DFT results

Task: estimate the rev-vdW-DF2//r²SCAN+rVV10 result for the reaction Ru(dmpd)2 → C14H21Ru* + H* (by C-H scission; Ru(dmpd)2 = bis(2,4-dimethylpentadienyl)ruthenium) on bare Ru(0001) (1.01 nm² cell) (remark: not checked against measurements).
Answer: reaction energy (from the separated reactants to the adsorbed products, with the surface annealed) -3.70 eV

Task: estimate the r²SCAN+rVV10//rev-vdW-DF2 result for the reaction cyclo[CH(O)CHCHCHCHCH]* + O* → cyclo[CCH(O)CHCHCHCH]* + OH* on Mo(111) (remark: not checked against measurements).
Answer: reaction energy (each species adsorbed separately) 0.34 eV